Crystal, Space group, Case, Method, Remark, Result
reaction Ru(C2H5)Cp(CO)2* → Ru(cyclo[CCHCHCHCH])(C2H5)(CO)2* + H* on Ru(0001) precovered with 10.1 O per nm², -, 1.59 nm² of surface per periodic cell, r2SCAN+rVV10//rev-vdW-DF2, the same calculation in rev-vdW-DF2 missed its lab check on clean surfaces' barriers; any barrier to entering the layer is left out, energy of the transition state relative to the gas-phase reactant -0.28 eV
low-density amorphous InGaZnO₄ (4.75 g/cm³), -, "O atom (bonded to 2 Ga and 1 Zn at 1.82 to 2.10 Å), quenched sample no. 8, free of defects", r2SCAN with semicore states, such values missed their lab check; a learned potential made the glass, quadrupole coupling C_Q of ¹⁷O 4.95 MHz
4H-SiC, P6₃mc, "nickel interstitial defect, total magnetic moment 2 μB for q = +2 and 1 μB for q = +1, metastable configuration at q = +1", HISS, -, mass-weighted displacement ΔQ between the charge states (+2/+1) 2.03 amu^½ Å; largest displacement of an atom between the charge states (+2/+1) 0.23 Å
"a-SiOCN (11 at.% H, Si₄₀O₄₀N₁₈C₁₀H₁₄ supercell)", -, "reaction Si-N + NH3 → Si-NH2 + H-N of one molecule with one Si-N bond, for one 1.77 Å bond taken as typical, with N (3-fold coordinated by Si, at 107° and 122° to the bond) displaced from the attacked Si (coordinated to 1 O, 2 N and 1 C)", r2SCAN+rVV10, this method missed its lab check on reaction energies; the glass is a bond-switching model; other bonds change too, "free energy of reaction (each gas at 1 bar, 25 °C) 2.06 eV; free energy of reaction (each gas at 1 bar, 400 °C) 2.75 eV; free energy of reaction (each gas at 1 bar, 900 °C) 3.63 eV"
model of the nitrided Si(110)–SiO₂ interface, -, "O atom (bonded to 2 Si at 1.60 to 1.66 Å with an angle of 158°; 3.2 Å from the defect's centre; 0.7 Å into the amorphous SiO2 from the interface) at a Si dangling bond (backed by three Si, a centre of the Pb family) (charge -1; 0.4 Å into the Si from the interface) in a stack", HSE06 ΔSCF, atoms' shifts narrowly missed their lab check; one small model of the interface, core-level O 1s binding-energy shift (relative to the same atom without the defect) -0.59 eV
amorphous MoO₃ with 4.1 OH/nm² (model of the native oxide on Mo), -, "reaction MoCl5 → MoCl4* + Cl* at a full inhibitor layer of ethanol (bound by EtOH + OH* → C2H5O* + H2O; 3.4 per nm²), less one molecule per cell,, cell footprint 1.46 nm²", rev-vdW-DF2//r2SCAN+rVV10, not checked against measurements; one patch of a glass that a learned potential made, reaction energy (from the separated reactants to the adsorbed products) -1.35 eV
loss of H⁻ from WH₂Cl₂ on gas-phase electron attachment to leave neutral WHCl₂, -, -, ωB97M-V//ωB97X-D3(BJ), not checked against measurements, thermochemical threshold energy at 0 K 2.16 eV
SiCl₂I₂ adsorbed on Si-terminated t-WSi₂(112), -, -, optB88-vdW//rev-vdW-DF2, the same calculation in rev-vdW-DF2 missed its lab check on binding energies; an adsorbate has partly split, harmonic free energy of adsorption at 10 Pa (200 °C) -0.54 eV; harmonic free energy of adsorption at 10 Pa (300 °C) -0.29 eV; harmonic free energy of adsorption at 10 Pa (400 °C) -0.05 eV